{"formula": "clean InN(10-10)", "case": "reaction N2H4(g) → NH2* + NH2* (dissociative adsorption; NH2 goes to the N atom and NH2 to the In atom) at two top atoms that face each other across a trough (bare In and bare N), 1.61 nm² cell", "xc": "r²SCAN+rVV10", "Bader charge on the reacting In atom in the transition state [e]": 1.64}
{"formula": "α-cristobalite SiO2(101) with a single-silanol surface concentration of 4.9 × 10¹⁴ cm⁻²", "case": "reaction O-InMe(dmp)* + H2O → O-In(OH)(dmp)* + CH4 (co-reactant's ligand exchange; following O-H* + InMe2(dmp) → O-InMe(dmp)* + CH4; the grafted In is bonded to one O of the surface; dmp = 3-dimethylaminopropyl), 1.63 nm² cell", "xc": "r²SCAN+rVV10", "remark": "charges from the smooth valence density", "net Bader charge of the reacting In at the TS [e]": 1.60, "net Bader charge of the reacting C at the TS [e]": -0.35}
{"formula": "otherwise adsorbate-free GaN(10-10) surface", "case": "reaction NH3(g) + CH3* → NH2* + CH4(g) (exchange with a surface group; the molecule's H atom bonds to the surface group's C atom, and the rest of the molecule stays on the surface) at a surface In atom next to N, a neighbouring N bears H, 1.32 nm² cell", "xc": "r²SCAN+rVV10", "Bader charge on the reacting In atom in the transition state [e]": 1.63, "Bader charge on the reacting C atom in the transition state [e]": -0.38, "Bader charge on the reacting N atom in the transition state [e]": -1.27, "Bader charge on the reacting H atom in the transition state [e]": 0.32}